DFT results

According to SCAN+rVV10, ordered TiMo0.5W0.5STe3 [#8] (remark: doubtful: it includes the strain energy of another functional's geometry) has a heat of formation of -0.60 eV atom⁻¹.
At the GGA-PBEsol level, MgPb7SSe7 [P3m1] shows a heat of formation of -0.49 eV atom⁻¹.
At the r²SCAN level, CuSSeTl [#24] shows a heat of formation of -0.32 eV atom⁻¹.
According to BLYP, Cs2LiAg3F6 [C2] (remark: doubtful: it includes the strain energy of another functional's geometry) has a heat of formation of -1.94 eV atom⁻¹.
At the r²SCAN level, Mo4ZnGeC2 [P-6m2] shows a heat of formation of -0.07 eV atom⁻¹.
At the r2SCAN+rVV10 level, In2S3 [#12] shows a heat of formation of -0.82 eV atom⁻¹. As measured, In2S3 (I41/amd) has a formation enthalpy of -356 kJ/mol.
According to BEEF-vdW, VZr2S6 [P-31m] has a heat of formation of -1.31 eV atom⁻¹.
According to LDA, Ag2AuZr [#139] (remark: doubtful: it includes the strain energy of another functional's geometry) has a heat of formation of -0.22 eV atom⁻¹.
According to GGA-PBEsol, ordered Sc0.5In0.25Al0.25N [#12] has a heat of formation of -1.26 eV atom⁻¹.
According to GGA-PBEsol, AlCuNi [#38] has a heat of formation of -0.21 eV atom⁻¹.
At the RPA@PBEsol level, AlMnNiPt [#216] (remark: doubtful: it includes the strain energy of another functional's geometry) shows a heat of formation of -0.64 eV atom⁻¹.
At the GGA-PBEsol level, Cu2HgS2Se2Si [#42] shows a heat of formation of -0.36 eV atom⁻¹.
At the HSE06 level, AlCrH6 [#148] shows a heat of formation of 0.03 eV atom⁻¹.
At the r2SCAN-L level, CuInPd2 [#123] (remark: doubtful: it includes the strain energy of another functional's geometry) shows a heat of formation of -0.39 eV atom⁻¹.
According to HSE06, CaScZn4 [F-43m] (remark: doubtful: it includes the strain energy of another functional's geometry) has a heat of formation of -0.25 eV atom⁻¹.
At the r²SCAN level, CoPdSi4 [#166] shows a heat of formation of -0.30 eV atom⁻¹.
At the HSE06 level, IrPtScZn [#216] shows a heat of formation of -0.94 eV atom⁻¹.
At the SG4 level, Li2Ba2SbBi [P-6m2] shows a heat of formation of -0.89 eV atom⁻¹.
At the GGA-PBEsol level, AgS2Sc [#156] shows a heat of formation of -1.26 eV atom⁻¹.
At the revTPSS level, ordered Mg0.5Zn0.5S0.5Se0.5 [#123] shows a heat of formation of -0.95 eV atom⁻¹.
At the BLYP level, Ag3AuLa2 [#25] shows a heat of formation of -0.56 eV atom⁻¹.
At the MS2 level, N4Sc4Ti [#87] (remark: doubtful: it includes the strain energy of another functional's geometry) shows a heat of formation of -1.78 eV atom⁻¹.
At the optPBE-vdW level, Hf2RuZr [#99] shows a heat of formation of -0.33 eV atom⁻¹.
According to MS-B86bl, C2ScY3 [#166] has a heat of formation of -0.40 eV atom⁻¹.
According to vdW-DF-cx, F2OTh [#59] (remark: doubtful: it includes the strain energy of another functional's geometry) has a heat of formation of -4.05 eV atom⁻¹. Measurements on F2OTh (phase not stated) find a formation enthalpy of -1669 kJ/mol (298 K).
According to GGA-PBEsol, ordered Ba0.5Sr0.5In2O4 [#162] has a heat of formation of -1.82 eV atom⁻¹.
According to MS0, C2Si2TiW3 [#156] has a heat of formation of -0.03 eV atom⁻¹.
According to r²SCAN, MoPt3 [#123] has a heat of formation of -0.28 eV atom⁻¹.
According to vdW-DF-cx, Sr2AgSn3 [Cm] (remark: doubtful: it includes the strain energy of another functional's geometry) has a heat of formation of -0.56 eV atom⁻¹.
According to MS2, LiS2Y [#164] has a heat of formation of -1.96 eV atom⁻¹.
At the GGA-PBEsol level, MoNb2O8 [#35] shows a heat of formation of -2.42 eV atom⁻¹.
At the HSE06 level, ZrNbP2 [R3m] shows a heat of formation of -1.23 eV atom⁻¹.